- low-cristobalite SiO₂(101) (single-silanol coverage: 4.9 nm⁻²), band of the Si-O stretch of O bonded to Hf and Si (mixed with the Hf-O stretch of O bonded to Hf and Si; one mode per cell) at the reacting site after the step O-HfI3* + H → O-HfI2* + HI (earlier: HfI4 binds at O-H and loses I as HI), cell area 1.6 nm²: PBEsol (remark: not checked against measurements; the product may have lower forms) infrared band strength per cell for out-of-plane polarisation 290 km/mol
- bare Co(0001), ordered monolayer of the phosphonic acid C12H24F3O3P (R-PO(OH)2 → RPO3H* + ½ H2, R = 12,12,12-trifluorododecyl), 3.17 molecules per nm², 1 per cell: rev-vdW-DF2 (remark: this kind of calculation missed its lab check; such tilts were far too large) tilt angle of the tails relative to the surface normal 58 °
- non-crystalline Ga-Zn oxide of metal composition Ga:Zn = 1:2, O atom (bonded to 1 Ga and 3 Zn; 3.47 Å from the defect) at an O vacancy (charge +2; the missing O was bonded to 1 Ga and 3 Zn; nearest metals Zn at 2.1 Å, Ga at 2.3 Å, Zn at 2.5 Å, Zn at 2.7 Å and Zn at 2.9 Å): HSE06 on r2SCAN geometries (remark: such values missed their lab check; a learned potential made the glass; includes a lasting rearrangement of the glass) ¹⁷O quadrupolar coupling constant C_Q 3.30 MHz
- the reaction MoH2Cp2* → MoH2(cyclo[CCHCHCHCH])(Cp)* + H* on Si-terminated tetragonal MoSi2(112) precovered with 6.1 Cl per nm², 1.65 nm² cell: rev-vdW-DF2 (remark: this method missed its lab check on clean surfaces' barriers; the surface itself rearranges; the layer rearranges into a higher form than its reference, and a lower one may exist; the search may have missed a lower arrangement of the layer; may include a further rebuilding of the surface; it binds differently on the clean surface) transition-state destabilization relative to the clean surface, both energies referenced to the gas (positive = less stable) 0.99 eV
- bixbyite indium oxide (Ia3̄, cubic), Se_O, 1×10²⁰ cm⁻³ defects in the +4 charge state, Se displaced on relaxation into an interstitial–vacancy-like pair, without phonon–carrier scattering: HSE06 (partly with r2SCAN force constants) + T-matrix and Boltzmann transport (remark: the same calculation in r2SCAN missed its lab check on dopants that give free carriers; the defect's scattering is probably a little low) lattice thermal conductivity at 300 K with a boundary scattering length of 20 nm 2.61 W/(m K), lattice thermal conductivity at 300 K with a boundary scattering length of 100 nm 3.40 W/(m K), lattice thermal conductivity at 300 K with a boundary scattering length of 1000 nm 4.83 W/(m K)
- C interstitial near the amorphous Al₂O₃/amorphous InGaZn₄O₇ interface, 0.1 Å into the amorphous Al2O3 from interface 2, bonded to 2 O + 1 Zn at charge +3, bonded to 1 Ga + 1 O + 1 Zn at charge 0, Fermi level at the VBM of amorphous InGaZn4O7, against graphite: r2SCAN (remark: one site in one model; includes a wider rearrangement of the stack; not checked against measurements) ΔEf, charge state +1 2.16 eV, ΔEf, charge state 0 4.05 eV
- Ca interstitial in a-Ta₃N₅, midgap Fermi level: r2SCAN (remark: not checked against measurements; a learned potential made the glass) charge state with the lowest formation energy 2 e
- the gas-phase protolysis MoI4 + (CH3)2NNH2 → Mo(CH3N(CH3)NH)I3 + HI: transition-state theory with Eckart tunneling on ωB97M-V//ωB97X-D3(BJ) (remark: this method missed its lab check on rates; overstated, as the saddle lies below the reactants) decadic logarithm of the reaction rate constant in cm³ per molecule per second at 100 °C in the high-pressure limit -15.5, decadic logarithm of the reaction rate constant in cm³ per molecule per second at 200 °C in the high-pressure limit -15.5, decadic logarithm of the reaction rate constant in cm³ per molecule per second at 300 °C in the high-pressure limit -15.5, decadic logarithm of the reaction rate constant in cm³ per molecule per second at 400 °C in the high-pressure limit -15.4